First-principles data

r2SCAN predicts that GaAg3Sc4 (R-3m) has a R(450 nm) of 43 %, a R(550 nm) of 41 %, a R(633 nm) of 44 % and a R(650 nm) of 44 %.
r2SCAN gives AuNiYSi2 (I-4m2) a R(450 nm) of 45 %, a R(550 nm) of 42 %, a R(633 nm) of 43 % and a R(650 nm) of 44 %.
r2SCAN gives LaNiPdGa2 (P4/nmm) a R(450 nm) of 49 %, a R(550 nm) of 56 %, a R(633 nm) of 60 % and a R(650 nm) of 60 %.
r2SCAN gives YPd14Au (P4/mmm) a R(450 nm) of 58 %, a R(550 nm) of 63 %, a R(633 nm) of 67 % and a R(650 nm) of 69 %.
r2SCAN gives BiGa3 (Pm-3m) a R(450 nm) of 80 %, a R(550 nm) of 78 %, a R(633 nm) of 87 % and a R(650 nm) of 88 %.
r2SCAN predicts that Rh3Sr2As2 (C2/m) has a R(450 nm) of 43 %, a R(550 nm) of 45 %, a R(633 nm) of 48 % and a R(650 nm) of 49 %.
r2SCAN predicts that GdRu3B2 (P6/mmm) has a R(450 nm) of 45 %, a R(550 nm) of 42 %, a R(633 nm) of 57 % and a R(650 nm) of 60 %.
r2SCAN predicts that Ni5Sc6Ge (Immm) has a R(450 nm) of 41 %, a R(550 nm) of 35 %, a R(633 nm) of 34 % and a R(650 nm) of 34 %.